Simulation summary

[r2SCAN] As₂P₂Pd₂Sr [Immm] (remark: doubtful: the cell and its end members may not have kept one structure): enthalpy of mixing ΔH_mix from the I4/mmm end members SrPd₂P₄ and SrPd₂As₄ = 27.47 meV per atom